Computed values

free-standing (001) slab of polar orthorhombic (Pca21) HfO2 with 6 cation layers, polar axis c, with 2 HCl taken up on each face per 26 Å² cell, faces named by its polarization as cut by r2SCAN+rVV10 (remark: not checked against measurements; the film left that phase as it relaxed, and what it became depends on the search) → cation-plane spacing d(1–2), numbered inwards from the face at the positive end of the polarisation 2.298 Å, cation-plane spacing d(2–3), numbered inwards from the face at the positive end of the polarisation 2.818 Å, cation-plane spacing d(3–4), numbered inwards from the face at the positive end of the polarisation 2.294 Å, cation-plane spacing d(4–5), numbered inwards from the face at the positive end of the polarisation 2.818 Å, cation-plane spacing d(5–6), numbered inwards from the face at the positive end of the polarisation 2.298 Å
free-standing (100) slab of polar orthorhombic (Pca21) Hf0.5Zr0.5O2 with 6 cation layers, polar axis c, Hf and Zr in alternate planes, with 2 × (O added as a peroxide) on each face per 26 Å² cell by r2SCAN+rVV10 (remark: not checked against measurements) → cation-plane spacing d(1–2), numbered inwards from the face at the positive end of the polarisation 2.626 Å, cation-plane spacing d(2–3), numbered inwards from the face at the positive end of the polarisation 2.640 Å, cation-plane spacing d(3–4), numbered inwards from the face at the positive end of the polarisation 2.635 Å, cation-plane spacing d(4–5), numbered inwards from the face at the positive end of the polarisation 2.639 Å, cation-plane spacing d(5–6), numbered inwards from the face at the positive end of the polarisation 2.637 Å
free-standing (110) slab of polar orthorhombic (Pca21) ZrO2 with 8 cation layers, polar axis c, with 3 × (O added as a peroxide) on each face per 37 Å² cell by r2SCAN+rVV10 (remark: not checked against measurements) → cation interlayer distance d_1,2, counted from the surface and averaged over the two sides of the slab 1.602 Å, cation interlayer distance d_2,3, counted from the surface and averaged over the two sides of the slab 2.046 Å, cation interlayer distance d_3,4, counted from the surface and averaged over the two sides of the slab 1.605 Å, cation interlayer distance d_4,5, counted from the surface and averaged over the two sides of the slab 2.046 Å